DFT (r2SCAN) predicts that NASICON-type NaTi2(AsO4)3 has an average Na Bader charge of 0.91 e, an average Ti Bader charge of 2.45 e, an average As Bader charge of 2.93 e and an average O Bader charge of -1.22 e.
DFT (r2SCAN) predicts that tetragonal Mg5PdAg4 [P4/mmm, No. 123] has a NN Mg–Pd separation of 2.75 Å and a NN Mg–Ag separation of 2.86 Å.
r2SCAN+U predicts that monoclinic FeMoO4F [C2/c, No. 15] has a hole effective mass at 7° from the normal to the bc plane of 2.6 m_e, a m*_h,b of 6.5 m_e and a m_h at 7° to [001] of 22 m_e.
r2SCAN+U predicts that CuV2Te2O10 [P-1] has a Bader volume averaged over Cu sites of 9.1 Å^3, a Bader volume averaged over V sites of 6.5 Å^3, a Bader volume averaged over Te sites of 15.9 Å^3 and a Bader volume averaged over O sites of 12.5 Å^3.
DFT (r2SCAN) predicts that CaMgAu2Al [I-4m2] has a reflectance at 450 nm of 64 %, a reflectance at 550 nm of 74 %, a reflectance at 633 nm of 82 % and a reflectance at 650 nm of 82 %.
DFT (r2SCAN) gives tetragonal Zr2AuAl [I4/mmm, No. 139] a per-atom electron population of the occupied Zr(4d) states of 3.2, a centre of gravity of the occupied Zr 4d states with respect to the Fermi energy of -1.82 eV, a per-atom electron population of the occupied Au(5d) states of 9.5, a centre of gravity of the occupied Au 5d states with respect to the Fermi energy of -5.20 eV, a per-atom electron population of the occupied Al(3p) states of 2.4 and a centre of gravity of the occupied Al 3p states with respect to the Fermi energy of -2.55 eV.
r2SCAN+rVV10 gives K2La2US6 [C2/m] a per-atom electron population of the occupied K(3p) states of 6.0, an occupied K 3p band center relative to the valence band maximum of -13.85 eV, a per-atom electron population of the occupied La(5d) states of 1.7, a per-atom electron population of the occupied La(4f) states of 0.2, an occupied La 4f band center relative to the valence band maximum of -2.01 eV and a per-atom electron population of the occupied U(6d) states of 2.3.
r2SCAN+U+rVV10 predicts that trigonal CsBaMn2I8 [P-3, No. 147] has a NN Mn–I separation of 2.66 Å, a NN Ba–I separation of 3.42 Å and a NN Cs–I separation of 4.28 Å.